DFT results

Task: estimate the LAK result for KBa2BiO5 (space group Immm).
Answer: mean electron effective mass 0.74 m_e

Q: What does SCAN+rVV10 give for CrHfF6 (space group I4/mmm) (ferromagnetic)?
A: The net magnetic moment is 0.50 μB/atom.

Q: What does PBEsol+DMFT give for Fe3Co4Sn (space group P4/mmm)?
A: The largest lasting moment of a d shell in the paramagnet is 2.472 μB and the largest instantaneous moment of a d shell is 2.701 μB.

Q: What does SCAN give for CaPb4Te5 (space group I4/m)?
A: The onset of strong absorption (10 per μm) is 1.532 eV, the reflectance at 589 nm is 61.79 %, the refractive index at 589 nm is 5.348, the extinction coefficient at 589 nm is 3.961, the refractive index at 193 nm is 0.846 and the extinction coefficient at 193 nm is 1.481.

Task: estimate the rigid-ion Morse (force field) result for SrTi3O7 (space group P21/m) (uniaxial ε_[100] = +2%, ε_⊥ = 0).
Answer: energy relative to the unstrained cell 3.186 meV/atom and uniaxial stress, positive in tension 3.937 GPa

Q: What does HSE06 give for VCu8 (space group I4/mmm) (on the lattice of VRh8)?
A: The calculated band gap is 0.00 eV.

Task: estimate the r2SCAN result for Cu2GeTe3 (space group Imm2) (+1% uniaxial strain along [001]).
Answer: calculated band gap 0.00 eV

Task: estimate the HSE06 result for MgAl2Se4 (space group Aem2).
Answer: calculated band gap 3.19 eV